Calculated properties

ErBi2O4Cl (P4/mmm, No. 123), temp. 600 K
functional: r2SCAN meta-GGA
frequency below which phonons contribute 50% of κ_L in 100 nm grains: 71 cm-1
frequency below which phonons contribute 90% of κ_L in 100 nm grains: 346 cm-1

Na2Mn3Cl8 (R-3m)
functional: r2SCAN+U
specific heat capacity at constant volume c_V (T = 298 K): 0.623 J/(g K)

Cd3TeO6 (R-3), holes
functional: HSE06+SOC
absolute Seebeck coefficient S(T = 900 K) at doping level N = 1e+18 cm⁻³: 854 μV/K
absolute Seebeck coefficient S(T = 900 K) at doping level N = 1e+19 cm⁻³: 656 μV/K
absolute Seebeck coefficient S(T = 900 K) at doping level N = 1e+20 cm⁻³: 458 μV/K
absolute Seebeck coefficient S(T = 900 K) at doping level N = 1e+21 cm⁻³: 260 μV/K

BaLaGaO4 (P212121), at 300 K
functional: r2SCAN meta-GGA
lattice contribution to the thermal conductivity: 2.0 W/m·K
isotopically pure lattice thermal conductivity: 2.0 W/m·K
lattice thermal conductivity κ_L for 100 nm grains: 1.6 W/m·K
lattice thermal diffusivity α_L: 0.91 mm²/s
isochoric volumetric heat capacity: 2.25 MJ/(m³ K)
anharmonic linewidth/frequency (heat-capacity-weighted, %): 3.1